Simulation summary

Within HSE06 hybrid DFT, ordered Zr0.875Ti0.125NbO3N (P1, No. 1) is found to have a heat of formation of -2.65 eV/atom. Ta2V4O9 (P3c1, No. 158) was studied in r2SCAN+U (remark: without scattering by spins), where its BTE-calculated LTC along the a axis at 300 K using r2SCAN+U equals 11.97 W m-1 K-1, its r2SCAN+U phonon thermal conductivity in the b direction at 300 K from the Boltzmann transport equation equals 11.97 W m-1 K-1, its c-axis lattice thermal conductivity at 300 K from the Boltzmann transport equation with r2SCAN+U equals 12.69 W m-1 K-1, its phonon thermal conductivity κph in the direction where it is highest, from the Boltzmann equation with r2SCAN+U at 300 K equals 12.69 W m-1 K-1 and its average lattice thermal conductivity of the isotopically pure crystal at 300 K (BTE, r2SCAN+U) equals 12.25 W m-1 K-1. Mg2Al3CrS8 (R-3m) was studied in r2SCAN meta-GGA (remark: the magnetic order is undecided), where its net magnetic moment μ equals 0.21 Bohr magnetons per atom. a (111)-oriented Sr3YO4 surface (I4/mmm, No. 139) was studied in r2SCAN meta-GGA, where its electron work function equals 2.64 eV. D023 hafnium trialuminide (spin-orbit: if heavy) was studied in the Boltzmann equation for a metal (r2SCAN, scaled by Ziman's formula, with PBEsol's spin-orbit correction), where its phonon-limited resistivity at 77 K from the Ziman formula (r2SCAN, including any spin-orbit correction) equals 1.26 μΩ-cm. PtInSe3 (P-3m1, No. 164) was studied in rev-vdW-DF2, where its D_calc equals 7.58 g cm⁻³ and its E_hull (compound itself excluded from the hull) equals 48 meV/atom. Within r2SCAN meta-GGA, La3AgIn2S8 (I-42d, No. 122) is found to have a net magnetic moment μ of 0.00 Bohr magnetons per atom. Within r2SCAN meta-GGA, MnFeNi2B4 (Imm2, No. 44) is found to have a largest site-resolved magnetic moment of 2.30 Bohr magnetons, a saturation magnetic polarisation Js of 0.00 T, a modulus of the electron spin polarization P(EF) of 0.00 % and a min(E_non-FM) − EFM of -22 meV per magnetic atom.